Computed values

According to LDA (VWN), rocksalt rubidium bromide(001) [Fm-3m] (6.8 Å thick film) (remark: doubtful: it includes the strain energy of another functional's geometry) has a surface energy of 0.15 J/m².
At the DFT (PBE) level, Ga2Zr(010) [Cmmm] (6.5 Å thick film) shows a surface energy of 1.17 J/m².
According to DFT (PBE), CuPt-ordered In0.5Ga0.5Sb(11-20) (8.9 Å thick film) (remark: doubtful: it includes the strain energy of another functional's geometry) has a surface energy of 0.33 J/m².
According to DFT (PBE), Au3In(100) [Pmmn] (4.7 Å thick film) (remark: doubtful: it includes the strain energy of another functional's geometry) has a surface energy of 0.37 J/m².
At the PET-OMAD-S (machine-learned potential) level, the (010) surface of Hg6SeTe5 [Cm] (20.5 Å film) shows a surface energy of 0.15 J/m².
According to DFT (r2SCAN), O4SbV(100) [I-4m2] (3.9 Å thick film) has a surface energy of 0.03 J/m².
According to DFT (PBEsol), CuNa2O2(010) [Immm] (9.1 Å thick film) (remark: doubtful: it includes the strain energy of another functional's geometry) has a surface energy of 0.61 J/m².
At the DFT (PBEsol) level, the (110) surface of HfTiO4 [Pmc21] (3.6 Å film) shows a surface energy of 0.46 J/m².